First-principles data

According to r²SCAN, YCuZn6 (R-3m) has a hyperbolic window width of 0.00 eV and an average imaginary part of the interband relative permittivity (800–2500 nm) of 55.